DFT results

## amorphous InGaZnO4 (cooled at 3 K/ps), Zn atom (bonded to 4 O; 3.53 Å from the defect) at interstitial H (charge +1; as a hydroxyl; nearest metals In at 2.6 Å, Zn at 2.6 Å, In at 2.6 Å, Ga at 2.7 Å and Zn at 2.9 Å)
r2SCAN results
remark: such values missed their lab check; a learned potential made the glass; includes a lasting rearrangement of the glass
nuclear quadrupole coupling constant C_Q of ⁶⁷Zn: 13.6 MHz
EFG asymmetry parameter η: 0.75